Simulation summary

Compound & Space group & Case & Method & Calculated energy band gap [eV] & measured \\
\hline
fluorite-type strontium dichloride & Fm-3m & - & SG4 & 5.32 & band gap = 7.5 eV \\
Al₃B₃P₂Sb₄ & P3m1 & - & HSE06 & 0.00 & - \\
Al₂NiPt & P4/mmm & +0.8% uniaxial deformation along [001] & rVV10 & 0.00 & - \\
magnesium carbodiimide & R-3m & ε_biax = +2% in the (0001) plane & MVS & 4.75 & - \\
AuH₂Li & R-3m & -1% uniaxial deformation along [11-20] & r²SCAN & 0.62 & - \\
AlBaNbO₆Sr & F-43m & - & HSE06 & 4.46 & - \\
Nb₇Ta₂ & C2/m & ε_biax = +2% in the (100) plane & HSE12s & 0.00 & - \\
ScNiSn & F-43m & - & vdW-DF3-opt1 & 0.00 & - \\